Simulation summary

When the 96 O atoms in glassy InGaZnO$_{4}$ (pristine structure from quench run 5) is calculated with r²SCAN (remark: not checked against measurements; a learned potential made the glass), the rms deviation of per-atom initial-state O 1s shifts from their mean is 0.33 eV, the lowest O 1s binding energy relative to the mean over O atoms (initial state) is -0.67 eV and the highest initial-state O 1s binding energy minus the mean for the same atoms is 0.68 eV.
We ran PBEsol on HSE06 geometries on the mean line of the regular O atoms inside the amorphous Al2O3 in a stack of Al$_{2}$O$_{3}$ on the cation-terminated (001) face of In$_{0.5}$Ga$_{0.5}$As (remark: one small model of the interface; the alloy is an ordered stand-in) and found that its σ of the initial-state O 1s core-level shifts over atoms is 0.35 eV.
When the mean line of the regular O atoms inside the amorphous SiO2 in a stack of SiO$_{2}$-covered Si(001) (model #4) is calculated with PBEsol on HSE06 geometries (remark: one small model of the interface), the σ of the initial-state O 1s core-level shifts over atoms is 0.14 eV.
When the 108 O atoms in amorphous In2O3 (defect-free, quenched sample 3) is calculated with r²SCAN (remark: not checked against measurements; a learned potential made the glass), the rms deviation of per-atom initial-state O 1s shifts from their mean is 0.33 eV, the lowest O 1s binding energy relative to the mean over O atoms (initial state) is -0.73 eV and the highest initial-state O 1s binding energy minus the mean for the same atoms is 0.77 eV.
When the mean line of the regular O atoms inside the amorphous Al2O3 in a stack of amorphous Al2O3 on amorphous InGaZnO4 is calculated with PBEsol on HSE06 geometries (remark: one small model of the interface), the σ of the initial-state O 1s core-level shifts over atoms is 0.42 eV.
When the 98 O atoms in amorphous In-Ga-Zn-O (In:Ga:Zn = 2:2:1) (pristine structure from quench run 6) is calculated with r²SCAN (remark: not checked against measurements; a learned potential made the glass), the rms deviation of per-atom initial-state O 1s shifts from their mean is 0.32 eV, the lowest O 1s binding energy relative to the mean over O atoms (initial state) is -0.91 eV and the highest initial-state O 1s binding energy minus the mean for the same atoms is 0.91 eV.
We ran PBEsol on r²SCAN geometries on the mean line of the regular O atoms 3 to 5.5 Å from the metal in the amorphous SiO2 in a stack of TaN(001)/a-SiO$_{2}$/TaN(001) MIM structure with 4.0 added oxygen atoms per nm² (remark: one small model of the interface) and found that its σ of the initial-state O 1s core-level shifts over atoms is 0.16 eV.
When the mean line of the regular O atoms inside the amorphous SiO2 in a stack of amorphous La2O3 on amorphous SiO2 is calculated with PBEsol on HSE06 geometries (remark: one small model of the interface), the σ of the initial-state O 1s core-level shifts over atoms is 0.13 eV.
When the 102 O atoms in amorphous In-Ga-Zn-O (In:Ga:Zn = 4:1:1) (pristine structure from quench run 1) is calculated with r²SCAN (remark: not checked against measurements; a learned potential made the glass), the rms deviation of per-atom initial-state O 1s shifts from their mean is 0.36 eV, the lowest O 1s binding energy relative to the mean over O atoms (initial state) is -0.97 eV and the highest initial-state O 1s binding energy minus the mean for the same atoms is 0.90 eV.
When the 96 O atoms in amorphous In-Ga-Zn-O (In:Ga:Zn = 5:1:3) (pristine structure from quench run 1) is calculated with r²SCAN (remark: not checked against measurements; a learned potential made the glass), the rms deviation of per-atom initial-state O 1s shifts from their mean is 0.39 eV, the lowest O 1s binding energy relative to the mean over O atoms (initial state) is -0.89 eV and the highest initial-state O 1s binding energy minus the mean for the same atoms is 1.18 eV.
When the mean line of the regular O atoms 3 to 5.5 Å from the metal in the amorphous HfO2 in a stack of W(110)/a-HfO$_{2}$/W(110) stack with 6.2 extra O atoms per nm² is calculated with PBEsol on r²SCAN geometries (remark: one small model of the interface; the stack has a lower, rebuilt form), the σ of the initial-state O 1s core-level shifts over atoms is 0.21 eV.
We ran PBEsol on HSE06 geometries on the mean line of the regular O atoms inside the amorphous Al2O3 in a stack of Al$_{2}$O$_{3}$ on indium-terminated (001) InAs (remark: one small model of the interface) and found that its σ of the initial-state O 1s core-level shifts over atoms is 0.50 eV.
When the mean line of the regular O atoms 3 to 5.5 Å from the metal in the amorphous SiO2 in a stack of Mo(110)/a-SiO$_{2}$/Mo(110) stack with 1.8 extra O atoms per nm² is calculated with PBEsol on r²SCAN geometries (remark: one small model of the interface; the stack has a lower, rebuilt form), the σ of the initial-state O 1s core-level shifts over atoms is 0.21 eV.
We ran PBEsol on HSE06 geometries on the mean line of the regular O atoms inside the amorphous SiO2 on the channel's lower face in a stack of aluminum-doped HfO$_{2}$/SiO$_{2}$ on (001) silicon (remark: one small model of the interface) and found that its σ of the initial-state O 1s core-level shifts over atoms is 0.29 eV.
When the 99 O atoms in amorphous In-Ga-Zn-O (In:Ga:Zn = 2:1:1) (pristine structure from quench run 3) is calculated with r²SCAN (remark: not checked against measurements; a learned potential made the glass), the rms deviation of per-atom initial-state O 1s shifts from their mean is 0.33 eV, the lowest O 1s binding energy relative to the mean over O atoms (initial state) is -0.80 eV and the highest initial-state O 1s binding energy minus the mean for the same atoms is 0.96 eV.